Calculated properties

Compound  Space group  Method  Result
W  -  DFT-r2SCAN  mean on site force constant (W) 302 N/m
CsTl2CdCl5  I4/mcm, No. 140  r2SCAN+rVV10  mean on site force constant (Cs) 32 N/m; mean on site force constant (Tl) 25 N/m; mean on site force constant (Cd) 119 N/m; mean on site force constant (Cl) 48 N/m
Mg2SnSiAs4  I-4  r2SCAN+rVV10  mean on site force constant (Mg) 94 N/m; mean on site force constant (Sn) 171 N/m; mean on site force constant (Si) 207 N/m; mean on site force constant (As) 153 N/m
AlCrGeO6  P42nm, No. 102  r2SCAN+U  mean on site force constant (Al) 278 N/m; mean on site force constant (Cr) 414 N/m; mean on site force constant (Ge) 346 N/m; mean on site force constant (O) 263 N/m